{"compound": "InNi₂AgSb", "space_group": "P3m1", "method": "DFT-r2SCAN", "elastic modulus C33 [GPa]": 172.1, "elastic modulus C44 [GPa]": 51.25, "Poisson's ratio (Voigt–Reuss–Hill average)": 0.317, "speed of sound (longitudinal, polycrystalline) [km/s]": 4.462, "polycrystalline transverse sound velocity [km/s]": 2.309, "Debye temperature from elastic constants [K]": 299.3}